Calculated properties

## SiO2(0001) (α-quartz) with a surface hydroxyl density of 9.7 nm⁻² in the form of geminal silanols, etch step (*O)2SiF2 + HF(g) + NH3(g) → (*O)SiF3 + *OH + NH3(g) (HF breaking the Si-O back bond, with NH3 as the proton's relay), surface unit cell of 1.44 nm²
ωB97M-V//r²SCAN+rVV10 with a CCSD(T) cluster correction results
remark: r2SCAN+rVV10 missed its lab check on barriers; a barrierless path may exist; a better way to the gas may need less; a higher saddle may lie on the way; the saddle covers only a later part of the step
maximum energy climb along the path through desorption, from any state to a later one: 1.29 eV

## hydroxylated monoclinic ZrO2(-111), with 2.3 terminal OH, 2.3 bridging OH and 2.3 H2O per nm², reaction O-H* + Ta(NMe2)5 → O-Ta(NMe2)4* + HNMe2 (first ligand exchange), 1.33 nm² cell
HSE06-D3(BJ)//r²SCAN+rVV10 results
remark: r2SCAN+rVV10 missed its lab check on barriers; the path ends above the lowest product, and the step's own rise may be far lower
overall barrier height, largest energy difference between any state and a later, higher one, counting desorption: 0.58 eV

## amorphous AlF3, ligand transfer F* + Al(CH3)3 → CH3* + AlF(CH3)2, which hands CH3 to a top Al atom (originally bonded to 5 F), 1.39 nm² cell
ωB97M-V//r²SCAN+rVV10 results
remark: r2SCAN+rVV10 missed its lab check on barriers; a higher saddle may lie on the way; a more strongly bound state lies off this path; one site of one small amorphous model
maximum energy climb along the path through desorption, from any state to a later one: 1.25 eV

## O diffusion toward the bulk at the Ru(0001) surface, 10.5 O/nm² (6/cell), weakest-bound adatom, surface → subsurface (≤ 2.15 Å deep), most stable site of each, rest on the surface
RPBE on rescaled rev-vdW-DF2 geometries results
remark: not checked against measurements
overall ΔE‡ (no ZPE correction): 3.88 eV